DFT results

HfTiAs(2 1 0) slab (Pnma)
functional: r2SCAN
surface energy: 1.73 J/m²

Y8CN3(10-17) slab (R-3m)
functional: r2SCAN
surface energy: 1.25 J/m²

LiYI4(1 0 0) slab (P2/m)
functional: r2SCAN+D4
surface energy: 0.18 J/m²

Zr3InC(1 1 1) slab (Pm-3m)
functional: r2SCAN
surface energy: 2.09 J/m²

NbFeSb (F-43m), (111) surface, no spin
functional: r2SCAN+rVV10
remark: may be polar
surface energy: 2.32 J/m²

Lu3Fe7Co2(10-11) slab (R-3m)
functional: r2SCAN
surface energy: 1.95 J/m²

Y2Mo3Si4(1 0 0) slab (P2_1/c)
functional: r2SCAN
surface energy: 1.62 J/m²

TmAgTe2(10-11) slab (P-3m1)
functional: r2SCAN+rVV10
remark: may be polar
surface energy: 0.63 J/m²

Y2Co3Al9(1 0 0) slab (Cmcm), non-spin-polarized
functional: r2SCAN
surface energy: 1.76 J/m²

A15 Nb3Si (Pm-3n), (221) surface
functional: PBEsol
surface energy: 2.35 J/m²

CoAlSi(0 1 1) slab (P2_1/m), non-spin-polarized
functional: r2SCAN
surface energy: 1.66 J/m²

Ti2SnO6(1 0 0) slab (Pnnm)
functional: r2SCAN
surface energy: 1.04 J/m²